Computed values

compound; case; method; remark; change in apparent activation energy relative to the clean surface, both measured from the gas phase [eV]
the reaction SiH4* → SiH3* + H* on Mo(321) precovered with 7.2 Cl per nm²; 1.11 nm² cell; r2SCAN+rVV10//rev-vdW-DF2; "the same calculation in rev-vdW-DF2 missed its lab check on clean surfaces' barriers; the clean surface's value is doubtful"; 1.43
the reaction IrCl3* + B* → IrCl2* + BCl* on Ir(111) precovered with 21.3 B per nm²; 1.03 nm² cell; r2SCAN+rVV10//rev-vdW-DF2; "the same calculation in rev-vdW-DF2 missed its lab check on clean surfaces' barriers; the saddle has no imaginary mode on a rigid slab; the surface itself rearranges; the layer rearranges into a higher form than its reference, and a lower one may exist; the search may have missed a lower arrangement of the layer; the barrier may be too low, as DFT didn't follow the whole path; the clean surface's value is doubtful"; -0.61
dissociation of adsorbed Ru(acac)2(CO)2 into Ru(acac)(CO)2* and acac* on ruthenium(0001) bearing an B precoverage of 23.9 nm⁻²; 1.59 nm² cell, acac: acetylacetonate; rev-vdW-DF2; "this method missed its lab check on clean surfaces' barriers; the surface itself rearranges; the search may have missed a lower arrangement of the layer; only an estimate, as no saddle converged; the clean surface's value is doubtful; it binds differently on the clean surface"; 2.04